Computed values

diffusion of the pair of substitutional Si and a vacancy on Al sites along the Σ3 (111)[1-10] symmetric tilt grain boundary in CsCl-type IrAl | r2SCAN meta-GGA (remark: not checked against measurements) | E<sub>seg</sub> relative to the same defect in bulk IrAl (negative = bound): 0.77 eV